First-principles data

free-standing HfO2 slab (parent phase: tetragonal P42/nmc, orientation: (001), cation layers: 6), planes indexed using lattice constants 3.6, 3.6, 5.2 Å, after adsorption of 3 H2O on each face of the 25 Å² cell by one-shot HSE06 on r2SCAN+rVV10 orbitals and geometries (remark: not checked against measurements; the film left that phase as it relaxed, and what it became depends on the search) => slab energy in excess of the bulk crystal and free H2O at 0 K, divided by the total area of both surfaces -0.663 J m-2, relative energy ΔE taking the bulk m-phase (P21/c) and isolated H2O at 0 K as zero -19.9 meV per cation
free-standing Hf0.5Zr0.5O2 slab (parent phase: tetragonal P42/nmc, orientation: (001), cation layers: 4), indexed on a 3.6 × 3.6 × 5.2 Å cell, Hf and Zr in alternate planes, in-plane lattice relaxed, with areas as cut, bare by LDA on r2SCAN+rVV10 geometries (remark: not checked against measurements; the film left that phase as it relaxed, and what it became depends on the search) => surface excess energy per unit area relative to the parent crystal, averaged over both sides 1.158 J m-2, E_rel (reference: bulk monoclinic P21/c) 547.6 meV per cation, magnitude of the vacuum potential step across the slab 0.00 eV
free-standing (011) slab of polar orthorhombic (Pca21) ZrO2 with 4 cation layers, uncapped clean surfaces, c-axis polar, sides named for the polarization inherited from the bulk on cutting by one-shot HSE06 on r2SCAN+rVV10 orbitals and geometries (remark: not checked against measurements; the film left that phase as it relaxed, and what it became depends on the search) => surface excess energy per unit area relative to the parent crystal, averaged over both sides 1.071 J m-2, E_rel (reference: bulk monoclinic P21/c) 694.5 meV per cation